| formula | symmetry | system | method | remark | result |
|---|---|---|---|---|---|
| the gas-phase dissociative ionization e⁻ + Hf(iPr)(OMe)3 → Hf(iPr)(OMe)2 + OCH3⁺ (rearranged) + 2 e⁻ | - | - | ωB97M-V//ωB97X-D3(BJ) | not checked against measurements | thermochemical threshold E_th(0 K) 12.57 eV |
| amorphous mixed oxide of indium, gallium and zinc in the atomic proportions 10:1:1 | - | O atom (bonded to 3 In; 3.02 Å from the defect) at an O vacancy holding one H (charge +1; as H on metal; the missing O was bonded to 2 In and 1 Ga; nearest metals Ga at 2.0 Å, In at 2.4 Å, In at 2.7 Å, In at 3.1 Å and In at 3.3 Å) | DFT-r2SCAN | such values missed their lab check; a learned potential made the glass | ¹⁷O NMR quadrupolar coupling parameter C_Q 6.50 MHz; EFG asymmetry parameter η 0.34 |
| iridium (Ir) | #225 | tensile axis ∥ [110], all other σ_ij = 0 | DFT-r2SCAN | not checked against measurements; approximate; only a few wavevectors were tested | Cauchy stress at the first lattice instability (soft-phonon type) 28.7 GPa; tensile engineering strain at first instability 7.5 % |
| 5-layer WS2 slab with the stacking sequence AbA BcB AbA CaC AcA | - | stacking sequence read from the bottom up, capital letters denote anions | optB86b-vdW | not checked against measurements | ⟨φ⟩_2 − ⟨φ⟩_1 (layer averages of the electrostatic potential at the atoms, numbered from the lowest layer) -48.7 mV; ⟨φ⟩_3 − ⟨φ⟩_2 (layer averages of the electrostatic potential at the atoms, numbered from the lowest layer) 56.8 mV; ⟨φ⟩_4 − ⟨φ⟩_3 (layer averages of the electrostatic potential at the atoms, numbered from the lowest layer) 56.9 mV; ⟨φ⟩_5 − ⟨φ⟩_4 (layer averages of the electrostatic potential at the atoms, numbered from the lowest layer) -7.4 mV |
| amorphous HfF4 | - | reaction Hf* + 4 F* + 2 Si(CH3)3(OCH3)(g) → Hf vacancy + HfF2(OCH3)2(g) + 2 SiF(CH3)3(g) at a top Hf atom (originally bonded to 6 F), 1.39 nm² cell | RPBE//r2SCAN+rVV10 | r2SCAN+rVV10 missed its lab check on which materials etch; one site of one small amorphous model | overall energy of reaction per atom etched 0.39 eV |
| the aqueous cleavage of the Si-N bond of Si(NH2)2F-NH2 (a cluster model of silicon nitride) by water (helped by H3PO4) | - | 3 further explicit waters, etchant at 1 mol/L, associative path | LC-ωPBE-D3(BJ)/SMD//B3LYP-D4 | this method missed its lab check | Gibbs free energy change at 25 °C from the separated reactants to the third transition state (2 H transfers) -42.9 kJ mol⁻¹; free energy of the adduct INT4 relative to the isolated reactants at 25 °C -51.1 kJ mol⁻¹; Gibbs energy of the fourth transition state relative to the separated reactants (Si-O forms and H transfer, 25 °C) -25.9 kJ/mol; Gibbs free energy of the fifth intermediate (adduct) relative to the separated reactants at 25 °C -112.1 kJ mol⁻¹; Gibbs free energy of the fifth transition state (Si–N bond cleavage) relative to the separated reactants at 25 °C -64.7 kJ mol⁻¹; ΔG_PC relative to isolated reactants (T = 25 °C) -113.6 kJ mol⁻¹ |
| removal of PH3 from gaseous GaCl3(PH3) to leave GaCl3 | - | - | B2GP-PLYP-D3(BJ)//ωB97X-D3(BJ) | not checked against measurements | ΔE_diss(0 K) 0.77 eV |
| a 4-layer stack of InSe in AbbA BccB CaaC AbbA stacking | - | sites lettered from the bottom, anions in capitals, in an applied vertical field D/ε0, positive upward, atoms held fixed, steps are vacuum above minus below, without the applied field's own drop | rev-vdW-DF2 | not checked against measurements | electrostatic potential jump at a displacement field of 2 V/nm 5991.4 mV |
| zinc oxide (ZnO) | - | Si_Zn, [defect] = 1×10²⁰ cm⁻³, q = +2, ignoring scattering from mobile carriers | r2SCAN + T-matrix and Boltzmann transport | this method missed its lab check on dopants that give free carriers; the defect's scattering is probably a little low | κ_L (⊥ c, 300 K) 33.1 W m⁻¹ K⁻¹; κ_ph(300 K) along c 35.8 W m⁻¹ K⁻¹ |
| Si(100)-(2×1), with one H on each dimer atom, then modified (added HCl: 0.8 per nm²) | - | recoil ejection of H from the surface, kick along the outward normal to the H atom, which has 1 H-Si bond to the surface and lies 0.49 Å below the highest atom, 1.18 nm² cell at 0 K, one trajectory after a recoil of 3.693 eV | r2SCAN molecular dynamics | - | maximum restoring force on the H atom 2.92 eV/Å; outward normal displacement of H at peak force 0.53 angstrom; polar emission angle as the H comes clear of the surface 25 °; lateral translational energy of H upon detachment from the surface 0.04 eV; kinetic energy E_k of the slab as the hydrogen atom comes free of the surface 0.03 eV; maximum atomic displacement in the slab as the H atom clears the surface 0.07 angstrom |
| C2H6* dissociation to C2H5* + H* at the (111) surface of nickel | - | - | optB88-vdW//rev-vdW-DF2 | the same calculation in rev-vdW-DF2 missed its lab check | activation barrier relative to the adsorbed reactant 0.81 eV; TS energy vs. gas-phase reactant 0.51 eV |
| gaseous CF3CO | - | name: trifluoroacetyl radical | ωB97X-D3(BJ) | - | ZPVE 0.578 eV; lowest harmonic vibrational wavenumber 56 cm^-1; ω_max (harmonic) 2010 cm^-1 |
| (10-10) WAl5 surface | #182 | outer planes as cut: Al3W/Al3W/Al4/AlW at depths of 0.0/1.4/2.8/4.2 Å | RPBE//rev-vdW-DF2 | not checked against measurements | E_surf (at mid-range chemical potentials) 1.83 J/m² |
| α-AlF3(01-12) at its fivefold-coordinated site | - | reaction Al* + 3 F* + CH3CN(g) → Al vacancy + AlF3(CH3CN)(g) at a top Al atom (originally bonded to 5 F), A = 1.92 nm² per surface cell | RPBE//r2SCAN+rVV10 | not checked against measurements | overall energy of reaction per atom etched 2.09 eV |
| P + V system (two neutral atoms in free space) | - | screened-to-unscreened ratio of the internuclear potential, for the lowest state found | scalar-relativistic r2SCAN | not checked against measurements; r2SCAN's free V atom has a configuration that isn't the lowest in CCSD(T) | Coulomb screening function at an internuclear distance of 0.8 Å 0.0287; Coulomb screening function at an internuclear distance of 0.9 Å 0.0196; Coulomb screening function at an internuclear distance of 1 Å 0.0132; Coulomb screening function at an internuclear distance of 1.1 Å 0.00899; Coulomb screening function at an internuclear distance of 1.2 Å 0.00608; Coulomb screening function at an internuclear distance of 1.3 Å 0.00404 |
| gas-phase dissociative ionization e⁻ + SnH3(NEt2) → SnH2(NEt2)⁺ + H + 2 e⁻ | - | - | ωB97M-V//ωB97X-D3(BJ) | not checked against measurements | thermochemical threshold E_th(0 K) 9.51 eV |
| gas-phase reaction Sn(OEt)4 + H2S → Sn(OEt)3(SH) + EtOH | - | - | ωB97M(2)//PBE0-D3(BJ) | not checked against measurements | enthalpy change of the reaction at 298 K -31.7 kJ mol⁻¹ |
| (101) face of low cristobalite (SiO2) bearing 4.9 F atoms per nm² | - | etch step (*O)3SiF + CF4(g) → (*O)2SiF2 + *OCF3 (CF4 breaking the Si-O back bond), 1.63 nm² slab model | r2SCAN+rVV10 | - | Si-F distance at the transition state (a bond that the reaction forms) 1.74 Å; O-C distance at the transition state (a bond that the reaction forms) 2.35 Å; fluorine–carbon separation in the transition state for the bond that breaks 2.19 angstrom; silicon–oxygen separation in the transition state for the bond that breaks 1.70 angstrom; lower bound on the imaginary frequency of the transition state 231 cm^-1 |
| gaseous MoO2(OH)2⁺ | - | doublet, cation of: dihydroxodioxomolybdenum | ωB97X-D3(BJ) | - | shortest Mo–O bond length (central atom to ligand) 1.637 angstrom; longest center-to-ligand Mo–O distance 1.833 angstrom; min ∠O-Mo-O 101 °; widest O–Mo–O angle 112 ° |
| beta-gallium(III) oxide | - | C_O-Si_Ga complex, charge -1, on the O site with 4 Ga at 1.87 to 2.07 Å and the Ga site with 4 O at 1.84 to 1.87 Å, atom: Si with 3 O at 1.69 to 1.70 Å and 1 C at 1.76 Å, part of the defect | DFT-r2SCAN | - | ground-state q_Bader(Si) 3.07 e |
| amorphous InGaZnO4 | - | In atom (neighbours O at 1.98, 2.08, 2.10 and 2.10 Å; nearest metal Ga at 3.16 Å; 2.65 Å from the defect) at an O vacancy (charge +1; the missing O was bonded to 2 In and 2 Ga; nearest metals In at 2.0 Å, Ga at 2.1 Å, Ga at 2.3 Å, In at 2.6 Å and Zn at 2.9 Å) | LAK on r2SCAN geometries | not checked against measurements; a learned potential made the glass; it may ionize in a larger cell; the isotropic part lacks core polarization; this form is never the stable one in HSE06 | ¹¹⁵In Fermi contact hyperfine coupling 143 MHz; A_min(¹¹⁵In) (hyperfine principal value of smallest magnitude) 137 MHz; ¹¹⁵In hyperfine coupling tensor principal component (intermediate in magnitude) 139 MHz; ¹¹⁵In hyperfine interaction along the principal axis of strongest coupling 152 MHz |
| F⁻ coordination to aqueous [FeF(H2O)5]²⁺ forming [FeF2(H2O)4]⁺ and releasing H2O | - | - | ωB97M-V/C-PCM//B3LYP-D4 with no outer waters | the same calculation in ωB97M-V/SMD missed its lab check | log stability constant (log₁₀ K) at 25 °C 26.8 |
| the gas-phase ion-pair formation e⁻ + Nb(NtBu)Br2 → NbBr2⁻ + NtBu⁺ (rearranged) + e⁻ | - | - | r2SCAN-D4//ωB97X-D3(BJ) | not checked against measurements; a ground state's spin is unsure | thermochemical threshold E_th(0 K) 9.56 eV |
| Si0.5Ge0.5(100)-(2×1) with one Cl per dimer atom | - | etch step (*Ge)(*Si)SiCl2 + Cl(g) → (*Si)SiCl3 + *Ge• (Cl• breaking the Si-Ge back bond, from the Si side; once the site has reacted with 1 Cl2), A = 1.22 nm² per surface cell | r2SCAN+rVV10 | this method missed its lab check on barriers; includes the strain of a crowded layer; its electronic state is in doubt; one random arrangement of the alloy; semilocal DFT tends to lower or remove radicals' barriers; the saddle covers only a later part of the step | activation barrier relative to the initial state 0.00 eV; overall barrier height, max(E_j − E_i) for state j after state i 0.00 eV |